When gold cluster (n = 4) on a monolayer MoSe₂ support (most favorable lying-down configuration) is calculated with r2SCAN+rVV10 (remark: the flat form isn't level), the r_min(Au-Au) within the cluster is 2.66 Å, the shortest adsorbate–Se(surface) distance is 2.60 Å, the Q_Bader of the cluster is -0.12 e, the net spin magnetization of the cluster by Hirshfeld partitioning is 0.0 μ_B and the adhesion energy from a single-point free-cluster reference at the supported geometry (positive if bound) is 1.89 eV.